compound	space group	theory	remark	result	experiment
PbYCl5	Pna21, No. 33	r2SCAN+rVV10	-	V/N 27 Å³ per atom	-
CaIr2B2	I4/mmm	GGA-PBE	-	E_form -0.6 eV atom⁻¹	-
nickelous chloride	I212121, No. 24	GGA-PBE	-	density 2.57 g cm⁻³; formation energy ΔEcp relative to the most competing phases 131 meV atom⁻¹; atomization energy per atom 3.08 eV atom⁻¹	NiCl2 (R-3m): cohesive energy 3.37 eV per atom (heats of formation); NiCl2 (hexagonal, R-3m): density 3.55 g/cm³ (298 K)
Pd2PtS6	P21/c, No. 14	HSE	-	computed Eg^dir 1.86 eV	-
CsNi2OF5	I-4m2, No. 119	r2SCAN+U	-	E_form -2.0 eV atom⁻¹	-
AgV3S6	P31m	r²SCAN	the magnetic order is undecided	magnetic moment 0.4 μB per atom	-
Ag2VO4	C2/m, No. 12	r2SCAN+U	-	density 5.95 g cm⁻³; formation energy ΔEcp relative to the most competing phases 31 meV atom⁻¹	-
Zr5Sn2Si	I4/mcm, No. 140	r²SCAN	-	E_form -0.7 eV atom⁻¹	-
Ti3ZnGa2Al4	Cmmm	r²SCAN	-	E_form -0.4 eV atom⁻¹	-
TlSrBr3	Cmcm, No. 63	r2SCAN+rVV10	-	V/N 35 Å³ per atom	-
vanadium(III) oxide hydroxide	Pna21, No. 33	r2SCAN+rVV10	-	V/N 8 Å³ per atom	-
SrLu2Te4	C2/m, No. 12	r2SCAN+rVV10	-	computed VBM–CBM gap 1.2 eV	-
gadolinium nickelate	Pnma, No. 62	GGA-PBE	-	V/N 11 Å³ per atom	-
CsYMnSe3	Cmcm, No. 63	r2SCAN+rVV10	-	V/N 30 Å³ per atom	-
RbAg2AsS4	I-42m	r²SCAN	-	computed VBM–CBM gap 1.1 eV	-
TaNi5IrSi	P4/mmm	the learned potential PET-OMATPES, at its own relaxed structure and not DFT's	-	V0 (MLIP-relaxed structure) 11.82 Å³ per atom; ML-potential energy of formation for structures optimised with the same potential -0.428 eV atom⁻¹; MLIP energy above competing phases (MLIP-relaxed structures) 35 meV atom⁻¹	-